DFT results

L10 HgPd
functional: LDA
compression modulus: 167 GPa

Tl2Mn2O7 (Fd-3m), (111) surface
functional: r²SCAN
γ_surf: 1.16 J m-2